| formula | system | functional | remark | energy of the adsorbed products relative to the separated reactants [eV] | overall energy change of reaction from isolated reactants to isolated products [eV] |
|---|---|---|---|---|---|
| a-HfO₂ slab with 6.7 surface OH per nm² | reaction O-H* + MoO2Cl2 → O-MoO2Cl* + HCl at a full inhibitor layer of 3-hexyne (bound by hexyne + H* → C6H11*; 2.5 per nm²), less one molecule per cell,, 1.19 nm² of surface per supercell | r2SCAN+rVV10 | not checked against measurements; one patch of a glass that a learned potential made | -1.11 | -0.56 |